DFT results

hexagonal BaZrS3 (space group P63/mmc) by r²SCAN+rVV10 → m_e* (DOS) 0.16 m0, electron effective density of states (Nc) at room temperature 1.7e+18 cm^-3, energy of the next conduction band above the lowest one 1.82 eV, effective mass of holes 1.1 m0, m_dh* 1.5 m0, effective density of states in the valence band at room temperature 4.6e+19 cm^-3